Simulation summary

## hexagonal lanthanum sesquioxide in P-3m1, No. 164, substitutional Fe impurity at the La site (Fe_{La}), charge +3, spin 2, about C1 symmetry, nucleus: La with 7 O at 2.31 to 2.71 Å, 6.01 Å from the atom with the most spin
DD-PBE0 on HSE06 geometries results
remark: hardly checked against measurements for such a metal; this charge is never the stable one; a lower, rearranged state exists; the isotropic part lacks core polarization
isotropic hyperfine constant a_iso of ¹³⁹La: 1.01 MHz
axial component T of the ¹³⁹La A-tensor (A∥ = a_iso + 2T): 8.54 MHz

## monoclinic hafnium(IV) oxide, La–S defect pair (La_{Hf}–S_{O}), charge 0, spin 1/2, on the O site with 3 Hf at a mean 2.08 Å, about C1 symmetry, nucleus: La with 6 O at 2.24 to 2.45 Å and 1 S at 2.94 Å, part of the defect, 2.94 Å from the atom with the most spin
HSE06 results
remark: this charge is never the stable one; the isotropic part lacks core polarization
isotropic hyperfine constant a_iso of ¹³⁹La: 48.6 MHz
axial component T of the ¹³⁹La A-tensor (A∥ = a_iso + 2T): 16.2 MHz